Computed values

formula	space group	theory	result
Fr3KF4	Cmmm	r2SCAN shifted to the HSE06 gap with spin–orbit coupling	refractive index n (λ → ∞) 1.56; high-frequency relative permittivity 2.44; refractive index n (λ = 589 nm) 1.58; birefringence Δn at long wavelengths 0.004; 589 nm birefringence 0.004; Abbe number (ν_d) 65
CaLaZnAl	F-43m	r²SCAN	unscreened intraband plasma energy 3.54 eV; lowest plasmon excitation energy 11.69 eV; total solar absorptance of an opaque surface 40 %; visible light transmittance of a 10 nm film 18 %; ⟨ε_2^inter⟩ (800–2500 nm) 28